DFT results

monoclinic HfO2 (P21/c), interstitial H next to interstitial O, charge 0, spin 1/2, about C1 symmetry, nucleus: Hf with 8 O at 2.09 to 2.38 Å, 2.19 Å from the atom with the most spin
functional: DFT-HSE06
remark: this charge is never the stable one; the isotropic part lacks core polarization
hafnium-177 hyperfine interaction tensor eigenvalue closest to zero: -14.7 MHz
¹⁷⁷Hf A-tensor eigenvalue of intermediate magnitude: -15.0 MHz
largest-magnitude principal value of the ¹⁷⁷Hf hyperfine tensor: -16.7 MHz